Simulation summary

Compound & Space group & System & Functional & Remark & Result \\
\hline
ZnPtTi$_{4}$ & - & film, in (101) orientation,, thickness ≈ 9 Å, Mn substituted for the outermost Ti & DFT (r2SCAN) & doubtful & WF 3.66 eV \\
FeMn$_{3}$Sc$_{2}$ & P6$_{3}$/mmc & neutral antisite Mn on the Fe sublattice, 36 atoms/cell & DFT (PBEsol) & - & DOS within ~0.4 eV of E$_{F}$ 1.114 states/eV per atom; spin polarisation of the electronic states near the Fermi level 4.39 %; total spin moment m$_{s}$ of the cell 8.159 μ_B; highest spin moment of any atom 1.130 μ_B \\
Pb$_{7}$S$_{3}$Se$_{3}$Te & Cm & neutral vacant Se site (site 2 of 3), supercell size: 42 atoms, reference: pure elements & r²SCAN+SOC & doubtful: it includes the strain energy of another functional's geometry & formation enthalpy 2.18 eV \\
tetragonal scheelite bismuth vanadate & - & Cd on the vanadium site, 1 out of 4 & AM05 & doubtful: it includes the strain energy of another functional's geometry & energy of substitution 8.82 eV \\
Ta$_{5}$HfC$_{5}$ & C2/m & neutral interstitial N atom, supercell size: 33 atoms, reference: pure elements & DFT (r2SCAN) & - & formation enthalpy -1.68 eV \\
Na2InGaSe4 & I-4 & (100) surface, 13.4 Å film & BEEF-vdW & - & VBM depth below vacuum 5.73 eV \\
HgCuAgGeTe$_{4}$ & I$\bar{4}$ & Sb on the Ge site, 1 out of 4 & DFT (LDA) & - & calculated energy separation between the highest filled and lowest empty states 0.000 eV \\
Ag$_{3}$Te$_{2}$(001) surface & P$\bar{4}$2$_{1}$m & 15.4-Å-thick slab & MS-B86bl & doubtful: it includes the strain energy of another functional's geometry & surface energy 0.16 J m-2 \\
ordered Sn$_{0.125}$Ge$_{0.875}$ & Pm & neutral vacant Ge site (site 9 of 14), 32 atoms/cell & GFN1-xTB (tight binding) & doubtful: a label or description may not fit the structure that was computed & DOS within ~0.4 eV of E$_{F}$ 0.244 states/eV per atom \\
NiV & P4/nmm & Au on the Ni site, 1 out of 16 & r²SCAN+rVV10 & - & DOS within ~0.4 eV of E$_{F}$ 0.884 states/eV per atom \\
RuLaBa$_{2}$O$_{6}$ & R$\bar{3}$ & Ti on the La site, 1 out of 4 & hybrid DFT (HSE06) & not the ground state; doubtful: it includes the strain energy of another functional's geometry & energy of substitution 0.92 eV \\
Y$_{5}$C & R$\bar{3}$m & - & BEEF-vdW & - & DOS within ~0.4 eV of E$_{F}$ 1.251 states/eV per atom \\
Ga$_{5}$Cu$_{6}$Sc$_{3}$ & C2/m & neutral vacant Cu site (next to 5 Cu, 4 Ga and 2 Sc), 28 atoms/cell & DFT (r2SCAN) & - & DOS within ~0.4 eV of E$_{F}$ 0.480 states/eV per atom \\
GaNiV(110) surface & I4mm & 7.5-Å-thick slab & DFT (PBEsol) & - & DOS within ~0.2 eV of E$_{F}$ 0.964 states/eV per atom \\
MgBa$_{2}$P$_{2}$ & Ibam & S on the P site, 1 out of 12 & vdW-DF2 & doubtful: it includes the strain energy of another functional's geometry & energy of substitution -0.95 eV \\
MoW$_{4}$TaN$_{6}$ & P3m1 & neutral vacant W site (site 4 of 4), 48 atoms/cell & DFT (PBEsol) & - & DOS within ~0.4 eV of E$_{F}$ 0.582 states/eV per atom \\
AlCa$_{2}$Si & - & film, in (010) orientation,, approximately 11 Å thick, indexed in the ordered unit cell, with Sr on the outermost Ca sites & hybrid DFT (HSE06) & - & DOS within ~0.2 eV of E$_{F}$ 0.327 states/eV per atom \\
ordered Zr$_{0.5}$Ti$_{0.5}$Se$_{2}$ & P2/m & Sc on the Zr site, 1 out of 4 & HSE06+D3(BJ) & - & energy of substitution 0.00 eV \\
Ir$_{2}$SrO$_{6}$ & P$\bar{3}$1m & Fe on the Ir site, 1 out of 6 & DFT (r2SCAN) & doubtful & DOS within ~0.4 eV of E$_{F}$ 0.433 states/eV per atom; spin polarisation of the electronic states near the Fermi level -18.97 %; highest spin moment of any atom 1.964 μ_B \\
SnHfGe$_{2}$O$_{8}$ & Pm & - & DD-RSH-CAM & - & calculated widest DOS gap near the Fermi level E$_{F}$ 4.892 eV; calculated energy separation between the highest filled and lowest empty states 4.892 eV \\
Cu2RuBr6 & R-3 & - & rev-vdW-DF2 & - & magnetization M 0.22 μ_B/atom \\
YGaF6 & Fm-3m & neutral F vacancy, 32-atom cell & HISS & - & calculated widest DOS gap near the Fermi level E$_{F}$ 5.717 eV; calculated energy separation between the highest filled and lowest empty states 2.448 eV; total spin moment m$_{s}$ of the cell 1 μ_B; highest spin moment of any atom 0.164 μ_B \\
Ba6Ga2O & P21/c & Cs substituting for Ba (site 1 of 3), 1 in 24 & DFT (r2SCAN) & - & DOS within ~0.4 eV of E$_{F}$ 0.886 states/eV per atom \\
HfS2Cl2 & - & I substituting for Cl in a sheet, 1 in 12 & hybrid DFT (HSE06) & - & energy of substitution 1.09 eV \\